DFT results

* 4H-silicon carbide, C-site Rh, 4H phase, carbon k position, q = +1, 1×10²⁶ defects/m³, 300 K, relaxation-time approx., no scattering by free electrons or holes: HSE06 (partly with r²SCAN force constants) + T-matrix and Boltzmann transport (remark: the same calculation in r2SCAN missed its lab check on dopants that give free carriers; the defect's scattering is probably a little low; from a small supercell, whose images affect the defect strongly) frequency below which phonons contribute 50% of κ$_{L}$ 2.4 THz, phonon mean free path Λ corresponding to a normalized cumulative thermal conductivity of 50% 920 nm